Formula; Space group; System; Functional; Remark; Result; observed
Y₂Au; Pnma; (010) surface; r2SCAN; -; WF 3.32 eV; -
SrGdAlO₄; Cmcm; -; r2SCAN; -; "largest site-resolved magnetic moment 6.87 μB; magnetic polarization J 0.00 T; magnetic energy difference ΔE = E_other − E_FM (lowest-energy other order) -1 meV per magnetic atom"; -
GaAl4As3P2; Cmc21; Ge on As's site; r²SCAN, against HSE06's band edges; -; "acceptor ionization energy 0.49 eV; depth of the deepest CTL from the closest band edge 0.49 eV; E_peak of the acceptor emission 1.62 eV; classical capture barrier 4.69 eV"; -
Fe3Si; Pm-3n; (211) surface; the study of adsorption in BEEF-vdW (on RPBE's structures); -; "standard deviation of the hydrogen adsorption energy over the BEEF-vdW ensemble 0.06 eV; standard deviation of the nitrogen adsorption energy over the BEEF-vdW ensemble 0.28 eV; Bayesian error estimate (BEEF-vdW) for the difference in hydrogen and nitrogen adsorption energies 0.23 eV"; -
Zr₂GeSiSe₂; P2₁/m; -; r2SCAN; -; mean atomic volume 19.0 A^3/atom; -
K3TeF; Pm-3m; (110) surface; r²SCAN+rVV10; about 0.7 eV more on a face of like energy; "ionisation energy I at the semilocal level 2.56 eV; depth of the conduction band minimum below the vacuum level in semilocal DFT -0.61 eV"; -
Bi₁₄Mg₃Ni₅As₂O₄₈; P2; -; r²SCAN+U; -; mean atomic volume 12.2 A^3/atom; -
Ta₂C; Pbcn; -; r2SCAN; -; magnetic moment 0.00 Bohr magnetons per atom; -
BaMg₂Sb₂; P3̄m1; -; r2SCAN; -; "density 4.38 g/cm^3; ΔE vs. competing phases -112 meV/atom; crystal binding energy relative to isolated atoms 3.08 eV/atom"; density 4.47 g/cm³ (Al2CaSi2 type, X-ray density)
Be₄TeSe₃; Pmn2₁; carriers: holes; HSE06; -; "smallest eigenvalue of the HSE06 hole effective mass tensor 0.33 m_0; largest principal hole effective mass (HSE06) 1.08 m_0; assured m*_DOS,h (HSE06) 0.51 m_0; valence band complexity factor N_v*K* from HSE06 1.0; assured hole Fermi surface complexity factor (HSE06) 1.0; HSE06 minimum direct VB1–VB2 splitting near the VBM 0.10 eV"; -
NaLiSc₂Te₄; Cccm; -; HSE06; -; "theoretical direct band gap 1.26 eV; theoretical band gap including spin-orbit coupling 0.94 eV"; -
CrSb₂O₆; C2/c; -; r²SCAN+U; -; "density 6.31 g/cm^3; ΔE vs. competing phases 29 meV/atom"; -
Ta₁₃Fe₂; Pnnm; -; r2SCAN; -; bulk modulus B 199 GPa; -
ZrBi₃; I4/mcm; (001) surface; r²SCAN+D4; -; WF 4.25 eV; -
Mg₅Cu₄Ge; P321; -; r2SCAN; -; mean atomic volume 16.1 A^3/atom; -
Ti₂W₂Au₂C₃; P3̄m1; -; r2SCAN; -; "density 13.17 g/cm^3; crystal binding energy relative to isolated atoms 6.53 eV/atom; electronic density of states at the Fermi level N(E_F) 0.319 per eV per atom"; -